Calculated properties

HSEsol gives a sheet of NbW2Mo2S10 (space group Cm) (2 layers) a N(E) within ~0.2 eV of EF of 0.175 states/eV per atom.